DFT results

Compound	Symmetry	Functional	Result
CaScF5	C2/c	r2SCAN shifted to the HSE06 gap	refractive index at 589 nm (along c) 1.41; refractive index at 589 nm (along b) 1.44; refractive index at 589 nm (perpendicular to the bc plane) 1.45
SiH2Cl2	Fdd2	r2SCAN+rVV10	electron mass (along c) 0.50 m_e; electron mass (along a) 0.92 m_e; electron mass (along b) 1.2 m_e